Computed values

LiAsF6 (space group R-3), +3.38% shear strain between [11-20] and [1-100] by PBEsol+D3(BJ) → energy relative to the unstrained cell 0.961 meV/atom, shear stress 0.795 GPa
manganese sulfide (space group R-3m), +2.4% biaxial strain in the (0001) plane by PET-OMat-S (machine-learned potential) → energy relative to the unstrained cell 5.974 meV/atom, mean in-plane stress, positive in tension 2.112 GPa
Cd4Se3Te (space group P3m1), -1.2% biaxial strain in the (0001) plane by LDA → energy relative to the unstrained cell 2.255 meV/atom, mean in-plane stress, positive in tension -1.041 GPa
Mg2Pt2TlHgSi2 (space group P3m1), +2.4% biaxial strain in the (0001) plane, other dimensions held by SevenNet-l3i5 (machine-learned potential) → energy relative to the unstrained cell 12.48 meV/atom, mean in-plane stress, positive in tension 3.783 GPa
Fe2RhCo (space group Cmcm), -1.5% biaxial strain in the (001) plane by PBE (remark: doubtful) → energy relative to the unstrained cell 6.719 meV/atom
GeSi5N8 (space group Pm), +3.38% shear strain between [001] and [010] by PET-OMAD-S+D3(BJ) (machine-learned potential) → energy relative to the unstrained cell 3.114 meV/atom, shear stress 2.773 GPa
21R-silicon carbide, +0.75% uniaxial strain along [1-100] by PET-MAD-S 1.6 (machine-learned potential) → energy relative to the unstrained cell 0.769 meV/atom, uniaxial stress, positive in tension 3.175 GPa
MnFePt6 (space group P4/mmm), +3% biaxial strain in the (001) plane by PET-OMat-S (machine-learned potential) → energy relative to the unstrained cell 17.24 meV/atom, mean in-plane stress, positive in tension 5.931 GPa
Au4In7Sb (space group Amm2), +3% uniaxial strain along [010] by PET-OMAD-S (machine-learned potential) → energy relative to the unstrained cell 2.379 meV/atom, uniaxial stress, positive in tension 1.194 GPa
L1₁-ordered PtCu, -2% uniaxial strain along [0001] by PET-OMat-S (machine-learned potential) → energy relative to the unstrained cell 4.182 meV/atom, uniaxial stress, positive in tension -4.816 GPa
GeBi4Te7 (space group P-3m1), +3% biaxial strain in the (0001) plane, other dimensions held by rev-vdW-DF2 → energy relative to the unstrained cell 15.30 meV/atom, mean in-plane stress, positive in tension 2.299 GPa
ZnMnSeS (space group P3m1), +1.6% biaxial strain in the (0001) plane by MACE-MPA-0 (machine-learned potential) → energy relative to the unstrained cell 2.811 meV/atom, mean in-plane stress, positive in tension 1.207 GPa